Calculated properties

DFT (LDA) run on ZrTiN2 in P-6m2, 1 + 1 superlattice finished: calculated band gap = 0.00 eV
PBE+D3(BJ) run on WNbS₂Te₂ in R3m, 1 + 1 superlattice finished: density = 7.902 g/cm³, mean distance to the nearest neighbour = 2.546 Å, lattice constant a = 3.397 Å, lattice constant c = 37.59 Å, mean distance from W to its 6 nearest neighbours = 2.582 Å, mean distance from Nb to its 6 nearest neighbours = 2.616 Å
DFT-PBEsol run on gold nickel palladium germanide AuNiPdGe in P3m1 finished: formation energy = 0.02 eV/atom
DFT-PBEsol run on cesium cadmium lead bromide Cs₂CdPbBr₆ in P4/mmm, 1 + 1 superlattice finished: mean electronic relative permittivity = 4.279, long-wavelength refractive index (mean over directions) = 2.069
MS2 run on Cu₄O₂SeS in P2, 1 + 1 superlattice finished: density of states within about 0.4 eV of the Fermi level = 0.411 states/eV per atom
PET-OMAD-S (machine-learned potential) run on Ga₃Al₃Sb₂As₄ in Pm, 1 + 1 superlattice finished: bulk modulus = 58 GPa
DFT-PBEsol run on SnZrGeSiO₈ in Pm, 2 + 2 superlattice finished: volume = 10.5 Å³/atom
DFT (LDA) run on TaS₂ (tantalum disulphide), ultrathin sheet finished: formation energy = -1.19 eV/atom